| Formula | Space group | Functional | Formation energy [eV/atom] |
|---|---|---|---|
| FeCoP | P-62m | OFR2 | -0.50 |